HfZrCrN3 (P3m1, No. 156) by DFT (PBE) -> lattice constant a 3.179 Å, unit-cell edge length c 7.445 Å